r²SCAN+rVV10 predicts that CdP2 (Pna21, No. 33) has a calculated Kane energy of the transition across the least direct gap of 0.07 eV.
hybrid DFT (HSE06) predicts that Na7Zn3Cl13 (P63, No. 173) has a calculated band gap of 5.66 eV.
DD-r²SCANH with spin-orbit coupling gives SrSbS2Cl (Pnma, No. 62) an excess of the least direct gap over the band gap by DD-r2SCANH of 0.00 eV.
DFT (r2SCAN) predicts that YRuAsO (P4/nmm, No. 129) (wavelength: 633, thickness: 10) has a chroma C* of 8, a share of sunlight that a flat surface absorbs of 60 %, a share of daylight that a film 10 nm thick passes of 25 % and a width of the hyperbolic range of photon energy of 0.35 eV.
DFT (PBEsol) gives VIrSn4 (I4/mcm) a density of 9.71 g/cm³ and a states at Fermi level of 0.59 per eV per atom.
DFT (r2SCAN) predicts that PtSiSb (P21/c, No. 14) has a density of 9.69 g/cm³ and a cohesive energy of 4.81 eV/atom.
rev-vdW-DF2 gives AsTeI (P3m1, No. 156) a density of 5.74 g/cm³ and an energy above competing phases of -38 meV/atom.
hybrid DFT (HSE06) predicts that Tl2Sn2Te3 (C2/m, No. 12) has a calculated band gap of 0.52 eV.
r²SCAN+rVV10 gives Cu2ZrSeI4 (I4) a static dielectric constant of 17.1.
DFT (r2SCAN) gives LaBi2Te2I5 (Pm, No. 6) a volume of 42.9 Å³/atom.
r²SCAN+rVV10 gives Bi3SnO7 (P1, No. 1) (spin polarisation off) a density of 8.79 g/cm³ and a cohesive energy of 4.28 eV/atom.
hybrid DFT (HSE06) gives NaGe2N3 (Cmc21, No. 36) a formation energy of -0.24 eV/atom.
DFT (r2SCAN) gives Li2CuVS4 (P-42m) a magnetic moment of 0.00 μB/atom.
r²SCAN+rVV10 predicts that tetragonal CaWO4 has a magnetic moment of 0.00 μB/atom.
r²SCAN+U predicts that MnCrO3 (P-1, No. 2) has a volume of 10.0 Å³/atom.
DFT (r2SCAN) gives YHgPb (P-62m, No. 189) a magnetic moment of 0.00 μB/atom.
DFT (PBEsol) gives KYPt2As2 (P63/mmc, No. 194) a magnetic moment of 0.00 μB/atom.
DFT (r2SCAN) gives LuZn3 (Pnma, No. 62) a volume of 17.2 Å³/atom.
Experiment gives Ga2S (phase not stated) a density of 4.22 g/cm³. r²SCAN+rVV10 predicts that Ga2S (P-3m1, No. 164) has a density of 5.17 g/cm³, an energy above competing phases of 245 meV/atom, a cohesive energy of 3.32 eV/atom and a states at Fermi level of 0.28 per eV per atom.
DFT (r2SCAN) predicts that La2TiO4S (Imm2, No. 44) has a magnetic moment of 0.00 μB/atom.
PBEsol with the coupling to phonons gives La2InBi4 (P-4m2, No. 115) a Sommerfeld coefficient γ of 6.15 mJ/(mol K²).
r²SCAN+rVV10 predicts that spinel MgIn2Se4 has a density of 5.26 g/cm³, an energy above competing phases of 10 meV/atom and a cohesive energy of 3.47 eV/atom.
hybrid DFT (HSE06) predicts that CaBe2P2 (P-3m1) has a calculated least direct gap of 2.18 eV.
DFT (r2SCAN) gives Ba5Ac2Nb16O40 (Pm, No. 6) a lowest plasma frequency of any direction of 0.79 eV, a highest plasma frequency of any direction of 3.48 eV, a root-mean-square Fermi velocity of 4.08 10⁵ m/s, a resistivity times mean free path of 46.1 10⁻¹⁶ Ω m², a resistivity times mean free path, along the best axis of 18.9 10⁻¹⁶ Ω m² and a resistivity times mean free path, along the worst axis of 242.2 10⁻¹⁶ Ω m².
DFT (r2SCAN) predicts that KTaS2 (R-3m, No. 166) has a density of 5.79 g/cm³, an energy above competing phases of 202 meV/atom, a cohesive energy of 4.85 eV/atom and a states at Fermi level of 0.37 per eV per atom.
r²SCAN, from the Fermi surface gives VMo2P (I-42m) a mean plasma frequency of 2.22 eV.
DFT (PBEsol) predicts that CaZn (Cmcm) has a resistivity at 300 K of a square wire 8 nm wide of 18.0 μΩ cm and a product of density and phonon-limited resistivity at 300 K of 62.3 μΩ cm g/cm³.
DFT (PBEsol) predicts that Ba2LaSbO6 (R-3, No. 148) has a magnetic moment of 0.00 μB/atom.
r²SCAN+rVV10 predicts that calcite-type BaCO3 has a magnetic moment of 0.00 μB/atom.
DFT (r2SCAN) predicts that Ru2RhB4 (R-3m, No. 166) has a formation energy of -0.32 eV/atom.
PBEsol, for the best-conducting or the mean polarisation gives C15 MgZn2 (Fd-3m) (wavelength: 250, thickness: 10) an energy of the lowest plasmon for the best-conducting or the mean polarisation of 11.68 eV.
DFT (r2SCAN) gives RbZn(SO4)Cl (P21/c) a highest vibration at Γ, without the longitudinal shift of 1242 cm⁻¹, a strongest Raman line between 700 and 1400 cm⁻¹ of 1004 cm⁻¹, a scattering efficiency of the strongest Raman line between 700 and 1400 cm⁻¹ of 36.1 10⁻⁹ per cm and steradian, a scattering efficiency of all the Raman lines between 700 and 1400 cm⁻¹, longitudinal ones aside of 58.8 10⁻⁹ per cm and steradian and a share of the strongest Raman line between 700 and 1400 cm⁻¹ in the spectrum's area of 22 %.